4H-SiC, silicon-on-carbon antisite, 4H polytype, charge +1, nearly C3v symmetry, atom: the defect's Si, with 4 Si as neighbours | DFT-r2SCAN (remark: may depend on the cell's size and k-points) | highest single-atom vibrational wavenumber with all other atoms frozen 520 cm-1 | middle principal Einstein frequency of the atom with the rest of the lattice held fixed 481 cm-1 | lowest principal Einstein frequency of the atom with the rest of the lattice held fixed 405 cm-1
Si, substitutional nitrogen, charge +1, Td symmetry, atom: the defect's N, with 4 Si as neighbours | HSE06 at r2SCAN's lattice | Einstein wavenumber ν̃_E in the stiffest direction with the remaining atoms held fixed (supercell of 64 sites, one k-point) 441 cm-1